Computed values

Within r²SCAN+SOC, Al<sub>3</sub>CuNb<sub>2</sub> (No. 194) is found to have an enthalpy of formation of -0.49 eV per atom.
Experimentally, Mg3N2 (Ia-3) has a formation enthalpy of -461.2 kJ/mol, or -0.956 eV/atom (298 K). Within MACE-MPA-0 (machine-learned potential), Mg3N2 (Ia-3) is found to have an enthalpy of formation of -0.80 eV per atom.